formula, system, functional, remark, average F–Ti ICOHP of added F bonded to 2 Ti [eV], mean fluorine–titanium bond order (ICOBI) for added fluorine bound to 2 Ti
initially clean anatase TiO2(001) after adsorption of 0.8 HF/nm², 1.28 nm² supercell, r2SCAN+rVV10, "a rebuilt layer, which a real surface needn't reach; from a provisional projection; the starting surface has a lower form", -3.07, 0.38